First-principles data

Formula; Space group; System; Method; Remark; Principal ⁸⁹Y hyperfine value (smallest in size) [MHz]; Principal ⁸⁹Y hyperfine value (middle in size) [MHz]; Principal ⁸⁹Y hyperfine value (largest in size) [MHz]
cubic Y2O3; Ia-3; F on O's site next to a vacancy of Y, charge -1, spin 1/2, on the Y site with 6 O at a mean 2.28 Å, about C1 symmetry, nucleus: Y with 6 O at 2.21 to 2.37 Å, 2.28 Å from the atom with the most spin; HSE06 hybrid DFT; "this charge is never the stable one; the isotropic part lacks core polarization"; 7.27; 7.62; 7.91